Simulation summary

## amorphous HfO2 surface bearing 6.7 OH groups per nm², reaction [C7H17NO2Si]H* + Hf(NMe2)4 → [C7H17NO2Si]Hf(NMe2)3* + HNMe2 (Hf(NMe2)4 = tetrakis(dimethylamido)hafnium) at a full inhibitor layer of (3-aminopropyl)triethoxysilane (bound by APTES + H* → SiC7H18NO2* + C2H6O; 1.7 per nm²), cell footprint 1.19 nm², gas pressure set to 10 Pa
transition-state theory on r2SCAN+rVV10 results
remark: not checked against measurements; one patch of a glass that a learned potential made; with estimated vibrations
log10 of the net rate per site in s⁻¹ at 150 °C, ignoring competing reactions: -1.1
log10 of the net rate per site in s⁻¹ at 250 °C, ignoring competing reactions: -2.3
log10 of the net rate per site in s⁻¹ at 350 °C, ignoring competing reactions: -3.1

## bare TiN(100), reaction [C4H9S]* + WOCl4 → Cl* + [C4H9S]WOCl3* at a full inhibitor layer of butanethiol (bound by BuSH → C4H9S* + ½ H2; 5.6 per nm²), less one molecule per cell,, 1.78 nm² cell, gas at 10 Pa
transition-state theory on optB88-vdW//r2SCAN+rVV10 results
remark: not checked against measurements; from a constrained structure, not a true saddle; other bonds change too; the adsorbed precursor is ionized, so this holds only at about one per cell; the product can fall back, so it assumes a further step that takes 1 s; the reference layer relaxed to a lower form; the top may be a constrained point on the way into the layer; with estimated vibrations
log10 of the net rate per site in s⁻¹ at 250 °C, ignoring competing reactions: -0.6
log10 of the net rate per site in s⁻¹ at 400 °C, ignoring competing reactions: -3.6
log10 of the net rate per site in s⁻¹ at 550 °C, ignoring competing reactions: -5.5

## amorphous SiO2 surface bearing 4.1 OH groups per nm², reaction O-H* + HfCl4 → O-HfCl3* + HCl at a full inhibitor layer of benzoic acid (bound by PhCOOH + OH* → C7H5O2* + H2O; 3.4 per nm²), less one molecule per cell,, cell footprint 1.45 nm², gas pressure set to 10 Pa
transition-state theory on r2SCAN+rVV10 results
remark: not checked against measurements; one patch of a glass that a learned potential made; the slab has a lower form; with estimated vibrations
log10 of the net rate per site in s⁻¹ at 150 °C, ignoring competing reactions: 0.0
log10 of the net rate per site in s⁻¹ at 250 °C, ignoring competing reactions: 2.4
log10 of the net rate per site in s⁻¹ at 350 °C, ignoring competing reactions: 2.7

## clean W(110) surface, reaction [C2H5O]* + Ru(tmm)(CO)3 → [C2H5O]Ru(tmm)(CO)2* + CO (Ru(tmm)(CO)3 = tricarbonyl(trimethylenemethane)ruthenium) at a full inhibitor layer of ethanol (bound by EtOH → C2H5O* + ½ H2; 6.7 per nm²), cell footprint 1.48 nm², gas pressure set to 10 Pa
transition-state theory on optB88-vdW//r2SCAN+rVV10 results
remark: not checked against measurements; from a constrained structure, not a true saddle; the final products' energy is unknown; with estimated vibrations
log10 of the net rate per site in s⁻¹ at 150 °C, ignoring competing reactions: -59.6
log10 of the net rate per site in s⁻¹ at 250 °C, ignoring competing reactions: -48.9
log10 of the net rate per site in s⁻¹ at 350 °C, ignoring competing reactions: -41.6

## clean Cu(100) surface, reaction MoCl5 → MoCl4* + Cl* at a full inhibitor layer of butanethiol (bound by BuSH → C4H9S* + ½ H2; 5.9 per nm²), less one molecule per cell,, cell footprint 1.01 nm², gas pressure set to 10 Pa
transition-state theory on rev-vdW-DF2//r2SCAN+rVV10 results
remark: not checked against measurements; an inhibitor lifts off the surface, over an unknown barrier; from a constrained structure, not a true saddle; includes a rearrangement of the surface; the adsorbed precursor is ionized, so this holds only at about one per cell; the inhibitors move aside, over an unknown barrier; the product can fall back, so it assumes a further step that takes 1 s; the reference layer relaxed to a lower form; the top may be a constrained point on the way into the layer; with estimated vibrations
log10 of the net rate per site in s⁻¹ at 250 °C, ignoring competing reactions: -4.4
log10 of the net rate per site in s⁻¹ at 400 °C, ignoring competing reactions: -3.0
log10 of the net rate per site in s⁻¹ at 550 °C, ignoring competing reactions: -3.2

## clean Ru(0001) surface, reaction [C4H9S]* + TiI4 → I* + [C4H9S]TiI3 at a full inhibitor layer of butanethiol (bound by BuSH → C4H9S* + ½ H2; 5.7 per nm²), cell footprint 1.57 nm², gas pressure set to 10 Pa
transition-state theory on rev-vdW-DF2//r2SCAN+rVV10 results
remark: not checked against measurements; a higher saddle may lie on the way; an inhibitor lifts off the surface, over an unknown barrier; from a constrained structure, not a true saddle; includes a rearrangement of the surface; the top may be a constrained point on the way into the layer; with estimated vibrations
log10 of the net rate per site in s⁻¹ at 250 °C, ignoring competing reactions: -22.2
log10 of the net rate per site in s⁻¹ at 400 °C, ignoring competing reactions: -17.5
log10 of the net rate per site in s⁻¹ at 550 °C, ignoring competing reactions: -14.6